First-principles data

[DFT (r2SCAN)] cubic Bi2Ta2O7 [Fd-3m]: average volume per atom = 13.9 Å3/atom
[PET-MAD-S 1.6 (machine-learned potential)] orthorhombic SnGe6Se3S2Te2 [Imm2], at p = 4 GPa: average volume per atom = 22.6 Å3/atom